{"compound": "Mg:ZrO₂, monoclinic P21/c, with Mg on 3.12% of cation sites, compensating V_O on 1.56% and uncompensated V_O on 1.56% of O sites", "system": "zero external stress, random alloy modelled by one Zr₃₁MgO₆₂ SQS", "method": "PBEsol", "remark": "not checked against measurements", "ΔE relative to the polar Pca2_1 phase [meV per formula unit]": -44.3}
{"compound": "non-polar orthorhombic (Pbcn) HfO2 with La on 12.5% of the cation sites and compensating vacancies on 3.12% of the O sites, with the dopants filling adjacent cation planes in turn, normal to the polar phase's b axis", "system": "unstrained Hf₂₈La₄O₆₂ supercell", "method": "r²SCAN", "remark": "not checked against measurements", "ΔE relative to the polar Pca2_1 phase [meV per formula unit]": 31.1}